Calculated properties

CH2NH adsorbed on Mo/Si-terminated tetragonal MoSi2(110); detailed balance with unit sticking on r2SCAN+rVV10//rev-vdW-DF2 (remark: the same calculation in rev-vdW-DF2 missed its lab check on binding energies); log10 k_des (s⁻¹) at 200 °C: -6.8; log10 k_des (s⁻¹) at 300 °C: -2.4; log10 k_des (s⁻¹) at 400 °C: 0.6
CHICO adsorbed on Ru(0001); detailed balance with unit sticking on optB88-vdW//rev-vdW-DF2 (remark: the same calculation in rev-vdW-DF2 missed its lab check on binding energies; some starts fell apart, so it may be short-lived); log10 k_des (s⁻¹) at 200 °C: -14.6; log10 k_des (s⁻¹) at 300 °C: -8.8; log10 k_des (s⁻¹) at 400 °C: -4.8
atomic Cl on the mixed Co/Si-terminated CoSi2(110) surface; detailed balance with unit sticking on rev-vdW-DF2 (remark: this method missed its lab check on binding energies); log10 k_des (s⁻¹) at 200 °C: -21.2; log10 k_des (s⁻¹) at 300 °C: -15.0; log10 k_des (s⁻¹) at 400 °C: -10.7
SiH2F2 adsorbed on the W (110) facet; detailed balance with unit sticking on optB88-vdW//rev-vdW-DF2 (remark: the same calculation in rev-vdW-DF2 missed its lab check on binding energies); log10 k_des (s⁻¹) at 200 °C: -5.6; log10 k_des (s⁻¹) at 300 °C: -1.8; log10 k_des (s⁻¹) at 400 °C: 0.9
P(CH3)3 adsorbed on the Al-terminated θ-CuAl2(001) surface; detailed balance with unit sticking on RPBE//rev-vdW-DF2 (remark: the same calculation in rev-vdW-DF2 missed its lab check on binding energies); log10 k_des (s⁻¹) at 200 °C: 11.8; log10 k_des (s⁻¹) at 300 °C: 12.5; log10 k_des (s⁻¹) at 400 °C: 12.9
SiCl3CH3 adsorbed on the Ir (111) facet; detailed balance with unit sticking on r2SCAN+rVV10//rev-vdW-DF2 (remark: the same calculation in rev-vdW-DF2 missed its lab check on binding energies); log10 k_des (s⁻¹) at 200 °C: 9.1; log10 k_des (s⁻¹) at 300 °C: 10.2; log10 k_des (s⁻¹) at 400 °C: 11.0
AlH(CH3)2 on the Al/Sc-terminated (111) surface of Al3Sc; detailed balance with unit sticking on RPBE//rev-vdW-DF2 (remark: the same calculation in rev-vdW-DF2 missed its lab check on binding energies; some starts fell apart, so it may be short-lived); log10 k_des (s⁻¹) at 200 °C: 8.6; log10 k_des (s⁻¹) at 300 °C: 10.1; log10 k_des (s⁻¹) at 400 °C: 11.1
Ni(CH2CHCH2)Cp adsorbed on Ni/Si-terminated NiSi(010) (axes b < a < c); detailed balance with unit sticking on optB88-vdW//rev-vdW-DF2 (remark: the same calculation in rev-vdW-DF2 missed its lab check on binding energies); log10 k_des (s⁻¹) at 200 °C: -4.8; log10 k_des (s⁻¹) at 300 °C: -0.8; log10 k_des (s⁻¹) at 400 °C: 1.9